Relaxed structures from a DFT study of the gas-phase protolysis MoO2(acac)2 + (CH3)3CNH2 → MoO2((CH3)3CNH)(acac) + Hacac; Hacac: acetylacetone (enol), acac: acetylacetonate

They can include metastable forms and fragments. Learned potentials proposed many of the starting structures.

A free molecule (9 C, 17 H, 1 Mo, 1 N and 4 O atoms, singlet), relaxed in ωB97X-D3(BJ):
32
pbc="F F F"
Mo 0.566 1.158 0.121
C -3.584 -0.075 -0.103
H -3.717 -0.066 0.992
H -4.543 0.21 -0.562
H -3.343 -1.102 -0.419
C -2.474 0.896 -0.525
C -2.315 0.865 -2.049
H -1.508 1.539 -2.37
H -2.075 -0.155 -2.387
H -3.248 1.186 -2.539
C -2.815 2.316 -0.052
H -3.769 2.655 -0.488
H -2.903 2.345 1.045
H -2.028 3.022 -0.354
N -1.223 0.436 0.115
H -1.388 -0.201 0.884
C 4.363 -0.481 -1.187
H 5.086 -1.252 -0.891
H 4.088 -0.616 -2.244
H 4.823 0.515 -1.094
C 3.116 -0.522 -0.349
O 2.232 0.369 -0.682
C 2.954 -1.449 0.662
H 3.756 -2.161 0.853
C 1.748 -1.551 1.412
C 1.587 -2.653 2.428
H 2.472 -3.3 2.495
H 0.707 -3.258 2.16
H 1.386 -2.2 3.411
O 0.779 -0.769 1.265
O 0.906 1.993 1.535
O 0.367 2.306 -1.083

The reactants' complex (14 C, 25 H, 1 Mo, 1 N and 6 O atoms, singlet), relaxed in ωB97X-D3(BJ):
47
pbc="F F F"
Mo 1.884 0.081 0.368
C -1.751 -1.638 2.467
H -1.566 -1.166 3.442
H -2.171 -2.642 2.607
H -2.476 -1.008 1.927
C -0.469 -1.645 1.674
O 0.143 -0.554 1.594
C -0.023 -2.842 1.048
H -0.608 -3.751 1.187
C 1.179 -2.931 0.353
C 1.667 -4.253 -0.177
H 0.97 -5.073 0.041
H 1.819 -4.17 -1.264
H 2.647 -4.473 0.273
O 1.96 -1.943 0.093
C 1.756 3.126 2.335
H 2.344 3.759 1.653
H 2.424 2.335 2.708
H 1.398 3.729 3.179
C 0.622 2.502 1.571
O 0.995 1.799 0.507
C -0.68 2.685 1.926
H -0.863 3.313 2.8
C -1.863 2.127 1.272
C -3.186 2.469 1.936
H -4.017 2.038 1.363
H -3.308 3.561 2.006
H -3.199 2.074 2.965
O -1.861 1.424 0.263
O 2.96 0.392 -0.874
O 2.791 0.113 1.778
C -1.311 -0.178 -3.139
H -2.026 0.506 -2.655
H -1.655 -1.212 -2.968
H -1.33 0.009 -4.224
C 0.102 0.028 -2.574
C 0.548 1.474 -2.803
H -0.128 2.171 -2.285
H 0.532 1.706 -3.879
H 1.567 1.635 -2.426
C 1.079 -0.963 -3.209
H 0.76 -2.001 -3.014
H 1.113 -0.821 -4.3
H 2.091 -0.827 -2.804
N 0.064 -0.224 -1.106
H -0.615 0.415 -0.675
H -0.309 -1.159 -0.959
